- free-standing rutile (P42/mnm) TiO2(101) slab with 7 cation layers, bare surfaces: r²SCAN+rVV10 (remark: not checked against measurements) surface stress fxx (x along the 4.58 Å cell edge, tensile > 0) 0.47 N/m, τ⊥ (surface stress normal to the 4.58 Å cell edge, tension positive) 0.31 N/m, absolute in-plane shear surface stress parallel to the 4.58 Å cell edge 0.05 N/m